First-principles data

When a neutral missing zirconium atom (next to 2 Y and 10 Zr) in YZr11 (P6/mmm) (36-atom cell, Zr-rich) is calculated with r2SCAN, the formation energy is 2.39 eV.
When a neutral copper antisite on the zirconium site (site 2 of 2) in ZrCuGa (Imm2) (24-atom cell, from the pure elements) is calculated with HSE06 (remark: doubtful: it includes the strain energy of another functional's geometry), the formation energy is 2.03 eV.